DFT results

Formula & Symmetry & Theory & Result \\
\hline
Ga1 La1 Mg2 Mn1 P4 & P3m1, trigonal & r2SCAN+rVV10 & density 3.84 g/cm³; energy above competing phases 58 meV/atom; cohesive energy 4.04 eV/atom; states at Fermi level 0.06 per eV per atom \\
As4 Hf3 La1 & P63/mmc, hexagonal & r2SCAN+rVV10 & density 9.33 g/cm³; energy above competing phases 29 meV/atom; cohesive energy 5.88 eV/atom; states at Fermi level 0.32 per eV per atom \\
Al2 Hg1 Nb2 Si2 Zn2 & Cmcm, orthorhombic & r2SCAN & density 7.08 g/cm³; cohesive energy 3.96 eV/atom; states at Fermi level 0.19 per eV per atom \\
Co2 S4 Ti1 & P-3m1, trigonal & r2SCAN & density 3.76 g/cm³; energy above competing phases 119 meV/atom; cohesive energy 4.54 eV/atom; states at Fermi level 0.47 per eV per atom \\